ordered SnTe0.75Se0.25 [P2/c, #13] | r2SCAN+rVV10 | calculated Eg (with SOC) 0.16 eV
ScNiCu2 [I4/mmm] | r2SCAN | imaginary part of the dielectric constant due to interband transitions at 0.5 eV 11 | imaginary part of the dielectric constant due to interband transitions at 0.75 eV 9.4 | imaginary part of the dielectric constant due to interband transitions at 1 eV 9.7 | imaginary part of the dielectric constant due to interband transitions at 1.25 eV 13 | imaginary part of the dielectric constant due to interband transitions at 1.5 eV 22 | imaginary part of the dielectric constant due to interband transitions at 2 eV 24
Ca2NiGa7 [P-4m2, #115] | r2SCAN | mean interband ε″ (800–2500 nm) 26
CaInSn4 [Cmmm] | r2SCAN | volume-normalised absorption cross-section of a small spherical particle in water over 400–700 nm 8.1 μm²/μm³ | volume-normalised absorption cross-section of a small spherical particle in water over 700–1350 nm 1.9 μm²/μm³
MgAu3Zn [P21/m, #11] | r2SCAN | mean interband ε″ (800–2500 nm) 42
C10H22Br2N2 [C2/c, #15] | r2SCAN+rVV10 | elastic constant C46 2.0 GPa
monoclinic Cu2SiS3 | r2SCAN shifted to the HSE06 gap | calculated absorption onset energy minus bandgap 0.12 eV | direct absorption onset at α = 10 μm⁻¹ 2.88 eV | direct absorption coefficient at 589 nm 0.00 per μm | photovoltaic efficiency limit of a 0.5 μm film from direct optical transitions 11.2 %
MgZrBi2 [P4/mmm, #123] | r2SCAN+rVV10 | elastic constant C11 112 GPa | elastic constant C12 54.7 GPa | elastic constant C13 40.2 GPa | elastic constant C33 128 GPa | elastic constant C44 17.4 GPa | elastic constant C66 57.5 GPa